Simulation summary

Task: estimate the r2SCAN+rVV10 shifted to the HSE06 gap result for Cd2AsCl (space group Pmma).
Answer: calculated absorption edge offset above E_g 0.51 eV, photon energy hν at the 10 per micron onset of direct absorption 2.89 eV, direct contribution to the absorption coefficient at 589 nm 0.34 per μm and ideal solar conversion efficiency of a 0.5 micron thick PV cell without phonon-assisted absorption 14.2 %

Task: estimate the r2SCAN+rVV10 shifted to the HSE06 gap result for NbAtCl3 (space group Immm).
Answer: calculated absorption edge offset above E_g 0.34 eV, photon energy hν at the 10 per micron onset of direct absorption 2.83 eV, direct contribution to the absorption coefficient at 589 nm 0.50 per μm and ideal solar conversion efficiency of a 0.5 micron thick PV cell without phonon-assisted absorption 16.9 %